When the Ga_Si-Cl_C associate in 4H-SiC (4H polytype, charge +1, spin 1/2, on the hexagonal site of C and the hexagonal site of Si, about Cs symmetry, nucleus: Ga with 3 C at 1.93 Å and 1 Cl at 2.36 Å, part of the defect, 3.9 Å from the atom with the most spin) is calculated with HSE06, the nuclear quadrupole coupling constant (NQCC) of gallium-69 is 106 MHz, the asymmetry parameter of the electric-field-gradient (EFG) tensor is 0.03 and the Voronoi spin population of the atom is 0.000 electrons.
We ran DD-PBE0 on HSE06 geometries on N_Ga in alpha-GaN (charge -2, spin 1, about C1 symmetry, nucleus: Ga with 4 N at 1.84 to 2.01 Å, 2.79 Å from the atom with the most spin) (remark: the state is in doubt; the ground state is unsure) and found that its nuclear quadrupole coupling constant (NQCC) of gallium-69 is -34.0 MHz and its Voronoi spin population of the atom is 0.003 electrons.
We ran DD-PBE0 on HSE06 geometries on the Li_Ga-F_O associate in beta-Ga₂O₃ (No. 12) (charge +2, spin 3/2, on the Ga site with 4 O at a mean 1.84 Å and the O site with 4 Ga at a mean 2.01 Å, about Cs symmetry, nucleus: Ga with 6 O at 1.93 to 2.06 Å, 2.02 Å from the atom with the most spin, mean of 2 alike) (remark: the ground state is unsure) and found that its nuclear quadrupole coupling constant (NQCC) of gallium-69 is 13.1 MHz and its Voronoi spin population of the atom is -0.007 electrons.
When W_Ga in InGaZnO₄ (indium gallium zinc oxide) (No. 10) (Ga and Zn ordered in rows, charge +2, spin 1/2, about Cs symmetry, nucleus: Ga with 5 O at 1.85 to 2.14 Å, 3.4 Å from the atom with the most spin, mean of 2 alike) is calculated with r²SCAN on HSE06 geometries (remark: sensitive to the k-mesh), the nuclear quadrupole coupling constant (NQCC) of gallium-69 is 26.2 MHz and the Voronoi spin population of the atom is 0.002 electrons.